Simulation summary

According to PBE, zirconium monogermanide (ZrGe) (Cmcm) has a density of 6.309 g/cc, an average nearest-neighbor distance of 2.788 Å, a unit-cell parameter a of 3.821 Å, a lattice parameter b of 6.599 Å, a lattice parameter c of 6.842 Å and an average distance from the Zr site to its 10 nearest neighbors of 3.120 Å.

According to PBEsol, In2Ga2P3As (Pmm2) has a unit-cell parameter a of 4.019 Å, a lattice parameter b of 8.068 Å, a lattice parameter c of 5.744 Å, a density of 4.787 g/cc and an average nearest-neighbor distance of 2.428 Å.

At the PBE+D3 level, Ge5SiN8 (Pm) (+3.6% shear deformation between [010] and [001]) shows a calculated smallest direct gap of 2.292 eV.

At the LDA level, Ag2ZnGeS4 (I-4) ((001) in-plane biaxial strain of +0.75%) shows an out-of-plane strain ε_⊥ for the (001) orientation of -1.127 %.